1. cobalt palladium tantalum selenide (Co₂PdTa₄Se₁₂) (No. 12): r2SCAN+rVV10 V/N 21.4 Å^3/atom
2. Cu₅AgAu₂ intermetallic (No. 55): DFT (r2SCAN) V/N 13.8 Å^3/atom
3. GdIrCu intermetallic (No. 74): DFT (r2SCAN) V/N 17.2 Å^3/atom
4. RuZn₁₃ intermetallic (No. 12): DFT (r2SCAN) V/N 14.4 Å^3/atom